Relaxed structures from a DFT study of Si3H8 adsorbed on Si-terminated MnP-type RhSi(011) (axes b < a < c) precovered with 4.4 PF3 per nm²

They can include metastable forms and reference structures, such as a clean host or a free molecule. Learned potentials proposed many of the starting structures, and made any amorphous part.

A slab (F21H8P7Rh48Si51), relaxed in rev-vdW-DF2 with the first 48 atoms held:
135
Lattice="13.2151 0 0 -5.5688 11.9845 0 0 0 27.5" pbc="T T F"
Si 12.645 1.027 6
Si 5.431 1.414 6
Si 7.949 4.023 6
Si 0.735 4.41 6
Si 3.253 7.019 6
Si 9.255 7.406 6
Si -1.443 10.016 6
Si 4.559 10.403 6
Rh 10.353 0.718 6.726
Rh 1.421 2.201 6.726
Rh 5.657 3.714 6.726
Rh 9.94 5.197 6.726
Rh 0.961 6.71 6.726
Rh 5.244 8.194 6.726
Rh -3.735 9.707 6.726
Rh 0.548 11.19 6.726
Rh 3.475 0.243 6.992
Rh 7.711 1.756 6.992
Rh -1.221 3.239 6.992
Rh 3.015 4.752 6.992
Rh 7.298 6.235 6.992
Rh -1.681 7.748 6.992
Rh 2.602 9.231 6.992
Rh 6.838 10.744 6.992
Si 3.701 2.543 7.718
Si 9.702 2.93 7.718
Si -0.995 5.539 7.718
Si 5.006 5.926 7.718
Si 7.524 8.535 7.718
Si 0.31 8.922 7.718
Si 2.828 11.531 7.718
Si -4.386 11.918 7.718
Si 0.161 2.173 8.795
Si 6.162 2.559 8.795
Si 8.68 5.169 8.795
Si 1.466 5.556 8.795
Si 3.984 8.165 8.795
Si -3.23 8.552 8.795
Si -0.712 11.161 8.795
Si 5.289 11.548 8.795
Rh 6.848 0.35 9.521
Rh 11.084 1.863 9.521
Rh 2.152 3.346 9.521
Rh 6.388 4.859 9.521
Rh -2.544 6.343 9.521
Rh 1.692 7.856 9.521
Rh 5.975 9.339 9.521
Rh -3.004 10.852 9.521
Rh 4.217 1.403 9.742
Rh 8.453 2.912 9.728
Rh -0.486 4.399 9.723
Rh 3.76 5.911 9.725
Rh 8.041 7.397 9.735
Rh -0.948 8.909 9.733
Rh 3.338 10.39 9.726
Rh 7.581 11.899 9.73
Si 9.153 0.677 10.506
Si 1.898 1.091 10.517
Si 4.472 3.677 10.492
Si 10.406 4.104 10.521
Si -0.269 6.699 10.463
Si 5.718 7.092 10.522
Si 8.289 9.672 10.518
Si 1.012 10.092 10.526
Si 5.593 0.44 11.633
Si 11.724 0.768 11.611
Si 0.901 3.437 11.599
Si 7.045 3.771 11.62
Si 9.433 6.447 11.642
Si 2.353 6.777 11.607
Si 4.712 9.448 11.615
Si -2.373 9.781 11.649
Rh 7.732 1.566 12.216
Rh -1.39 3.171 12.222
Rh 3.039 4.555 12.179
Rh 7.128 6.179 12.231
Rh 2.437 9.176 12.212
Rh 6.846 10.557 12.226
Rh 3.297 0.179 12.255
Rh -1.683 7.584 12.262
Rh 0.331 5.614 12.47
Rh 0.665 1.183 12.82
Rh 5.03 2.583 12.801
Rh 9.207 4.163 12.822
Rh 8.835 8.595 12.809
Rh 4.169 11.586 12.834
Si 5.265 4.927 12.945
Rh 4.466 7.122 12.87
Rh -0.188 10.142 12.854
Si 9.954 1.943 12.96
Si 2.698 2.371 12.98
Si -1.937 5.344 13.027
Si 0.576 7.901 12.982
Si 6.489 8.34 13
Si -4.161 10.951 13.033
Si 1.844 11.336 13.018
P 0.097 1.647 14.917
P 5.152 2.169 14.983
P 8.784 4.08 15.012
P 3.697 6.855 14.952
P 8.967 8.173 14.986
P -0.579 10.055 15.047
P 4.493 11.08 14.973
F 11.836 1.702 15.504
F 0.57 3.058 15.454
F 3.366 5.391 15.469
F 2.352 7.516 15.477
F 6.044 1.044 15.644
F 9.873 7.039 15.616
F 3.8 9.819 15.627
F 5.937 10.843 15.583
F 8.265 2.743 15.684
F -1.062 8.707 15.73
F 3.807 1.853 15.768
F 7.812 5.077 15.755
F 7.642 7.859 15.799
F -1.558 11.035 15.802
F 5.6 3.373 15.903
F 10.048 4.265 15.948
F -3.773 9.37 15.903
F 9.557 0.154 16.029
F 0.693 10.268 15.965
F 0.731 0.769 16.069
F 4.642 7.267 16.142
H -0.56 5.887 16.248
Si -0.528 5.713 17.737
H -0.5 4.244 18.026
H 2.642 6.075 18.206
H 1.42 8.173 18.28
H 9.528 6.006 18.357
H -2.495 8.119 18.445
Si 1.378 6.727 18.656
Si -2.411 6.662 18.767
H 1.301 6.628 20.145
H -2.258 6.517 20.246

A slab (F21H8P7Rh48Si51), relaxed in rev-vdW-DF2 with the first 48 atoms held:
135
Lattice="13.2151 0 0 -5.5688 11.9845 0 0 0 27.5" pbc="T T F"
Si 12.645 1.027 6
Si 5.431 1.414 6
Si 7.949 4.023 6
Si 0.735 4.41 6
Si 3.253 7.019 6
Si 9.255 7.406 6
Si -1.443 10.016 6
Si 4.559 10.403 6
Rh 10.353 0.718 6.726
Rh 1.421 2.201 6.726
Rh 5.657 3.714 6.726
Rh 9.94 5.197 6.726
Rh 0.961 6.71 6.726
Rh 5.244 8.194 6.726
Rh -3.735 9.707 6.726
Rh 0.548 11.19 6.726
Rh 3.475 0.243 6.992
Rh 7.711 1.756 6.992
Rh -1.221 3.239 6.992
Rh 3.015 4.752 6.992
Rh 7.298 6.235 6.992
Rh -1.681 7.748 6.992
Rh 2.602 9.231 6.992
Rh 6.838 10.744 6.992
Si 3.701 2.543 7.718
Si 9.702 2.93 7.718
Si -0.995 5.539 7.718
Si 5.006 5.926 7.718
Si 7.524 8.535 7.718
Si 0.31 8.922 7.718
Si 2.828 11.531 7.718
Si -4.386 11.918 7.718
Si 0.161 2.173 8.795
Si 6.162 2.559 8.795
Si 8.68 5.169 8.795
Si 1.466 5.556 8.795
Si 3.984 8.165 8.795
Si -3.23 8.552 8.795
Si -0.712 11.161 8.795
Si 5.289 11.548 8.795
Rh 6.848 0.35 9.521
Rh 11.084 1.863 9.521
Rh 2.152 3.346 9.521
Rh 6.388 4.859 9.521
Rh -2.544 6.343 9.521
Rh 1.692 7.856 9.521
Rh 5.975 9.339 9.521
Rh -3.004 10.852 9.521
Rh 4.217 1.404 9.742
Rh 8.453 2.911 9.727
Rh -0.486 4.399 9.723
Rh 3.76 5.91 9.725
Rh 8.04 7.396 9.735
Rh -0.948 8.91 9.733
Rh 3.338 10.39 9.725
Rh 7.581 11.899 9.731
Si 9.153 0.678 10.506
Si 1.898 1.091 10.515
Si 4.473 3.678 10.492
Si 10.404 4.105 10.523
Si -0.269 6.699 10.463
Si 5.717 7.092 10.524
Si 8.289 9.671 10.52
Si 1.013 10.092 10.525
Si 5.593 0.438 11.631
Si 11.722 0.768 11.609
Si 0.902 3.437 11.599
Si 7.046 3.773 11.62
Si 9.433 6.45 11.643
Si 2.356 6.777 11.608
Si 4.712 9.449 11.615
Si -2.377 9.78 11.648
Rh 7.732 1.568 12.215
Rh -1.39 3.172 12.22
Rh 3.04 4.554 12.181
Rh 7.128 6.18 12.232
Rh 2.438 9.176 12.213
Rh 6.845 10.558 12.225
Rh 3.296 0.179 12.253
Rh -1.683 7.584 12.262
Rh 0.332 5.614 12.47
Rh 0.664 1.183 12.817
Rh 5.032 2.581 12.795
Rh 9.208 4.166 12.829
Rh 8.835 8.598 12.815
Rh -0.188 10.143 12.848
Rh 4.169 11.588 12.834
Rh 4.466 7.122 12.876
Si 9.953 1.946 12.96
Si 2.699 2.37 12.982
Si 5.266 4.927 12.95
Si -1.937 5.346 13.027
Si 0.577 7.901 12.981
Si 6.488 8.341 12.999
Si -4.161 10.952 13.036
Si 1.845 11.337 13.017
P 0.079 1.664 14.902
P 5.167 2.141 14.969
P 8.783 4.091 15.019
P 3.694 6.862 14.962
P 8.94 8.184 14.998
P -0.596 10.046 15.035
P 4.503 11.085 14.972
F 0.519 3.095 15.419
F 11.815 1.699 15.484
F 3.342 5.402 15.475
F 2.366 7.543 15.495
F 6.08 1.021 15.614
F 3.827 9.816 15.627
F 5.951 10.865 15.58
F 3.83 1.784 15.746
F 8.281 2.751 15.697
F 7.788 5.077 15.75
F 9.822 7.05 15.654
F -1.11 8.7 15.698
F 7.595 7.885 15.788
F -1.569 11.03 15.792
F 5.593 3.338 15.909
F -3.812 9.386 15.917
F 9.556 0.153 16.03
F 10.037 4.305 15.963
F 0.669 10.231 15.967
F 0.728 0.824 16.075
H -0.322 5.763 16.086
F 4.651 7.253 16.151
H 2.677 3.539 17.431
Si -0.436 6.003 17.561
H -1.759 6.633 17.843
H 0.64 6.964 17.955
H -1.026 2.926 18.098
Si -0.187 3.988 18.736
Si 2.072 3.363 18.783
H 2.254 1.943 19.209
H 2.801 4.251 19.738
H -0.674 4.171 20.139

A slab (F21H8P7Rh48Si51), relaxed in rev-vdW-DF2 with the first 48 atoms held:
135
Lattice="13.2151 0 0 -5.5688 11.9845 0 0 0 27.5" pbc="T T F"
Si 12.645 1.027 6
Si 5.431 1.414 6
Si 7.949 4.023 6
Si 0.735 4.41 6
Si 3.253 7.019 6
Si 9.255 7.406 6
Si -1.443 10.016 6
Si 4.559 10.403 6
Rh 10.353 0.718 6.726
Rh 1.421 2.201 6.726
Rh 5.657 3.714 6.726
Rh 9.94 5.197 6.726
Rh 0.961 6.71 6.726
Rh 5.244 8.194 6.726
Rh -3.735 9.707 6.726
Rh 0.548 11.19 6.726
Rh 3.475 0.243 6.992
Rh 7.711 1.756 6.992
Rh -1.221 3.239 6.992
Rh 3.015 4.752 6.992
Rh 7.298 6.235 6.992
Rh -1.681 7.748 6.992
Rh 2.602 9.231 6.992
Rh 6.838 10.744 6.992
Si 3.701 2.543 7.718
Si 9.702 2.93 7.718
Si -0.995 5.539 7.718
Si 5.006 5.926 7.718
Si 7.524 8.535 7.718
Si 0.31 8.922 7.718
Si 2.828 11.531 7.718
Si -4.386 11.918 7.718
Si 0.161 2.173 8.795
Si 6.162 2.559 8.795
Si 8.68 5.169 8.795
Si 1.466 5.556 8.795
Si 3.984 8.165 8.795
Si -3.23 8.552 8.795
Si -0.712 11.161 8.795
Si 5.289 11.548 8.795
Rh 6.848 0.35 9.521
Rh 11.084 1.863 9.521
Rh 2.152 3.346 9.521
Rh 6.388 4.859 9.521
Rh -2.544 6.343 9.521
Rh 1.692 7.856 9.521
Rh 5.975 9.339 9.521
Rh -3.004 10.852 9.521
Rh 4.213 1.403 9.72
Rh 8.456 2.92 9.723
Rh -0.481 4.399 9.725
Rh 3.753 5.915 9.735
Rh 8.032 7.395 9.742
Rh -0.941 8.899 9.723
Rh 3.342 10.39 9.73
Rh 7.579 11.903 9.734
Si 9.17 0.678 10.498
Si 1.887 1.11 10.505
Si 4.441 3.7 10.482
Si 10.411 4.101 10.507
Si -0.227 6.671 10.524
Si 5.713 7.085 10.541
Si 8.276 9.671 10.507
Si 1.016 10.081 10.516
Si 5.599 0.434 11.599
Si 11.726 0.774 11.623
Si 0.906 3.484 11.634
Si 7.016 3.791 11.62
Si 9.404 6.457 11.613
Si 2.327 6.779 11.64
Si 4.725 9.447 11.632
Si -2.355 9.765 11.61
Rh 3.294 0.174 12.202
Rh 7.75 1.579 12.175
Rh -1.386 3.197 12.212
Rh -1.66 7.584 12.219
Rh 2.438 9.183 12.229
Rh 6.852 10.554 12.236
Rh 3.021 4.582 12.253
Rh 7.123 6.167 12.264
Rh 5.02 2.587 12.501
Rh 0.672 1.164 12.802
Rh 9.188 4.165 12.84
Rh 8.858 8.58 12.809
Rh -0.192 10.193 12.848
Rh 4.172 11.6 12.844
Rh 0.332 5.625 12.857
Rh 4.49 7.142 12.861
Si -4.135 10.927 12.949
Si 1.854 11.365 12.949
Si 9.958 1.958 12.953
Si 2.724 2.352 12.968
Si -1.997 5.361 12.964
Si 0.543 7.974 13.018
Si 6.522 8.341 13.018
Si 5.256 4.901 13.086
H 5.407 2.005 14.565
P 9.217 8.109 14.944
P 0.244 1.122 14.985
P 8.625 4.074 14.976
H 5.413 4.357 15.039
P 3.943 7.279 15.009
P -0.585 10.652 14.989
P 0.379 5.261 15.054
P 4.245 11.311 15.052
F 7.779 2.837 15.525
H 3.419 3.08 15.483
F 10.017 6.846 15.487
F 2.512 7.725 15.534
F 12.069 1.488 15.643
Si 4.903 3.013 15.593
F -1.818 11.47 15.571
F 0.525 11.637 15.597
F -0.59 4.21 15.732
F 7.776 5.198 15.706
F -3.214 9.189 15.791
F 3.181 10.401 15.798
F -5.059 11.764 15.794
F 9.506 0.639 15.889
F 1.151 2.041 15.908
F 1.682 4.887 15.867
F -0.058 6.503 15.936
F 7.972 7.994 15.918
F 4.821 8.283 15.861
F 5.525 10.854 15.853
F 9.787 3.983 16.041
F 4.114 6.064 16.02
F -0.483 9.559 16.128
Si 5.568 2.857 17.861
H 7.51 0.327 17.986
H 6.651 3.866 18.07
H -0.392 11.729 18.428
H 4.355 3.314 18.611
Si 6.249 0.755 18.652
H 6.486 0.894 20.12
